Computed values

crystal  symmetry  system  theory  remark  ⁷³Ge A-tensor principal component with the smallest absolute value [MHz]  ⁷³Ge hyperfine principal value A2 (ordered by magnitude) [MHz]  principal component of A(⁷³Ge) with the largest absolute value [MHz]
α-quartz GeO2  P3_121  F-on-O substitution adjacent to an Y-on-Ge substitution (FO–YGe), charge +1, spin 1/2, about C1 symmetry, nucleus: Ge with 4 O at 1.73 to 1.74 Å, 3.6 Å from the atom with the most spin  HSE06 hybrid DFT  the isotropic part lacks core polarization  0.57  0.73  0.75